Calculated properties

CH2OH(ads) on Ru(0001) with an initial EtCp coverage of 1.3 per nm², supercell area of 1.59 nm² by rev-vdW-DF2 (remark: this method missed its lab check on clean surfaces) => formation energy referenced to gas-phase CH4, H2O and H2 0.85 eV